BaCaNCl (space group R$\bar{3}$m), no spin by r2SCAN+rVV10 => mass per unit volume 4.17 g/cm^3, E$_{coh}$ per atom 4.37 eV per atom
AgI$_{2}$ (space group R$\bar{3}$m) by r2SCAN+rVV10 => formation energy from the elements -0.10 eV per atom
HOF (space group P2$_{1}$2$_{1}$2$_{1}$) by BSE on r2SCAN => linear dichroism at the O 1s absorption edge 19.165 Mb, E$_{CBM}$ − E$_{peak}$ for the first O K-edge XANES peak (BSE) 7.7 eV
KCuS (space group P6$_{3}$/mmc) by DD-r2SCANH with spin-orbit coupling => computed E$_{g}$ 2.12 eV
Sn3Se2Br2 (space group P21/m) by r2SCAN+rVV10 => net magnetization 0.00 Bohr magnetons per atom
Y2IrI2 (space group P-3m1) by r2SCAN+rVV10 => atomic volume 31.0 Å3/atom
SrIr$_{3}$Ge$_{2}$ (space group P6/mmm) by DFT (r2SCAN) => mass per unit volume 12.63 g/cm^3, E$_{compound}$ − E$_{competing}$ phases 45 meV atom⁻¹, E$_{coh}$ per atom 5.71 eV per atom, DOS at the Fermi level 0.39 per eV per atom
Li$_{3}$Sc(BO$_{3}$)$_{2}$ (space group P$\bar{3}$) by DFT (r2SCAN) => mass per unit volume 2.68 g/cm^3, E$_{coh}$ per atom 5.95 eV per atom
Rb$_{2}$HgS$_{2}$ (space group Pbam) by r2SCAN+rVV10 => atomic volume 31.9 Å3/atom
CaY$_{2}$Co (space group R3m) by DFT (r2SCAN) => maximum local magnetic moment 1.25 μ_B, volume magnetization μ$_{0M}$ 0.00 T, magnitude of the spin polarisation P at the Fermi energy 0.0 %, magnetic energy difference ΔE = E$_{other}$ − E$_{FM}$ (lowest-energy other order) -8.5 meV per magnetic atom
SnPO3F (space group P-3) by r2SCAN+rVV10 => ω$_{max}$(Γ) without LO-TO splitting 1084 cm-1, dominant Raman peak position (120–400 cm⁻¹ window) 355 cm-1, absolute Raman efficiency of the dominant line in the 120–400 cm⁻¹ window 108.2 10⁻⁹ per cm and steradian, total Raman scattering efficiency in the 120–400 cm⁻¹ range (excluding LO modes) 172.9 10⁻⁹ per cm and steradian, integrated intensity of the strongest Raman peak between 120 and 400 cm⁻¹ relative to the whole spectrum 18 %
delafossite AgScO2 (space group R-3m) by hybrid DFT (HSE06) => high-frequency dielectric constant 4.79, wavenumber of the lowest optical phonon at the Γ point 95 cm-1, highest zone-centre phonon wavenumber with the longitudinal-optical (LO) correction 699 cm-1
rock-salt LaO (space group Fm$\bar{3}$m) by r2SCAN+rVV10 => mass per unit volume 7.62 g/cm^3, E$_{compound}$ − E$_{competing}$ phases -15 meV atom⁻¹, E$_{coh}$ per atom 6.67 eV per atom, DOS at the Fermi level 0.51 per eV per atom
Ta3ReTc2 (space group Cmmm) by DFT (r2SCAN) => mass per unit volume 15.97 g/cm^3, E$_{compound}$ − E$_{competing}$ phases 1 meV atom⁻¹, E$_{coh}$ per atom 7.88 eV per atom, DOS at the Fermi level 0.20 per eV per atom
ZrNbTc$_{2}$ (space group Fm$\bar{3}$m) by DFT (r2SCAN) => atomic volume 16.7 Å3/atom
KMo$_{3}$Te$_{3}$ (space group P6$_{3}$/m), wavelength: 633, thickness: 10 by r2SCAN+rVV10 => b* -3, CIE 1976 a,b chroma 3, fraction of incident solar radiation absorbed by a flat surface 61 %, VLT of a 10 nm film 33 %, hyperbolic bandwidth 0.30 eV
Mo$_{4}$Ni$_{3}$Al$_{5}$B$_{4}$ (space group Pmmm) by r2SCAN, at 300 K with vibrations => V(300 K) from r2SCAN with phonon contributions 11.59 Å3/atom
K$_{4}$CaZnSe$_{4}$ (space group I222) by r2SCAN with independent particles and HSE06's gap, where absorption reaches 1 per μm (remark: by direct transitions alone, 0.17 eV above the indirect gap) => threshold energy hν for an absorption coefficient of 1 per micron 3.31 eV
Tl$_{3}$NbMo$_{2}$S$_{6}$ (space group P$\bar{6}$2m) by DFT (r2SCAN) => fraction of incident solar radiation absorbed by a flat surface 55 %, −ε′/ε″ (633 nm) 0.00, R at 633 nm 34 %, visible light transmittance of a film 10 nm thick 37 %
La2NiMnO6 (space group I4/m) by r2SCAN+U => mass per unit volume 6.98 g/cm^3, E$_{compound}$ − E$_{competing}$ phases 5 meV atom⁻¹
Sr2IrN2 (space group I4/mmm) by DFT (r2SCAN) => mass per unit volume 6.88 g/cm^3, E$_{coh}$ per atom 4.77 eV per atom, DOS at the Fermi level 0.473 per eV per atom
BiScB$_{2}$S$_{6}$ (space group R$\bar{3}$) by DFT (r2SCAN) => high-frequency dielectric constant 8.14
NaLi$_{3}$I$_{4}$ (space group Pca2$_{1}$) by DFT (r2SCAN) => high-frequency dielectric constant 2.93
AgOCN (space group P21/m) by hybrid DFT (HSE06) => computed direct band gap 4.67 eV